First-principles data

CaNiF3 (Pm-3m, #221) by PBEsol (remark: doubtful: the cell is unstable against strain in DFT) → C11 112.5 GPa, C12 68.69 GPa, C44 -15.19 GPa
MgPd (Pm-3m, #221), on the lattice of MgAu by EAM (force field) → C11 53.93 GPa, C12 66.89 GPa, C44 52.20 GPa
LaZn (Pm-3m, #221), at 4 GPa by PET-OMAD-S (machine-learned potential) → C11 57.27 GPa, C12 72.67 GPa, C44 37.42 GPa
CoAgAl3 (P3m1, #156) by EAM (force field) → C11 63.29 GPa, C12 90.87 GPa, C13 62.52 GPa, C33 146.8 GPa, C44 10.03 GPa
TiNi2Pt (Fm-3m, #225) by EAM (force field) (remark: doubtful: the cell is unstable against strain in DFT) → C11 147.1 GPa, C12 154.8 GPa, C44 87.66 GPa
TiS (P4/nmm), on the lattice of ZrS by CHGNet 0.3.0 (machine-learned potential) → C11 83.22 GPa, C12 40.83 GPa, C13 26.00 GPa, C33 5.51 GPa, C44 18.74 GPa
NaNGeO (R3m, #160) by PBEsol (remark: doubtful: the cell is unstable against strain in DFT) → C11 32.10 GPa, C12 15.48 GPa, C13 16.83 GPa, C33 89.62 GPa, C44 -86.67 GPa
LaI3 (Fm-3m) by PBEsol → C11 42.50 GPa, C12 44.66 GPa, C44 29.57 GPa
NbRu2Ta (Fm-3m) by PET-OMAD-S (machine-learned potential) (remark: doubtful: the cell is unstable against strain in DFT) → C11 246.9 GPa, C12 249.6 GPa, C44 74.22 GPa
LiHgN (F-43m, #216) by PET-OMAD-S (machine-learned potential) (remark: doubtful: the cell is unstable against strain in DFT) → C11 154.1 GPa, C12 41.61 GPa, C44 -27.12 GPa
TiTaCu2 (P-6m2) by PET-OMAD-S (machine-learned potential) → C11 150.1 GPa, C12 175.5 GPa, C13 109.8 GPa, C33 236.8 GPa, C44 35.82 GPa
YBi2O4F (P4/mmm) by PBEsol (remark: doubtful: the cell is unstable against strain in DFT) → C11 186.1 GPa, C12 96.17 GPa, C13 39.31 GPa, C33 154.0 GPa, C44 -52.06 GPa
W3Nb (Pm-3m, #221) by PBEsol (remark: doubtful: the cell is unstable against strain in DFT) → C11 -47.30 GPa, C12 418.6 GPa, C44 -198.5 GPa
Al (I41/amd, #141) by PBEsol (remark: doubtful: the cell is unstable against strain in DFT) → C11 -1685 GPa, C12 1856 GPa, C13 28.32 GPa, C33 142.8 GPa, C44 -34.51 GPa
TiRuCN (P3m1, #156) by PBEsol (remark: doubtful: the cell is unstable against strain in DFT) → C11 285.7 GPa, C12 119.9 GPa, C13 18.42 GPa, C33 109.0 GPa, C44 -216.7 GPa
Ag3VSe4 (I-43m, #217) by PET-MAD-S 1.6 (machine-learned potential) (remark: doubtful: the cell is unstable against strain in DFT) → C11 43.25 GPa, C12 50.72 GPa, C44 5.95 GPa